{"compound": "Ac2SiI2", "space_group": "P-3m1, trigonal", "method": "rev-vdW-DF2", "volume per atom [A^3/atom]": 40.7}
{"compound": "KHf3O2", "space_group": "Immm", "method": "PBEsol", "mean density of states in a window of roughly ±0.4 eV centred on EF [states/eV per atom]": 0.539}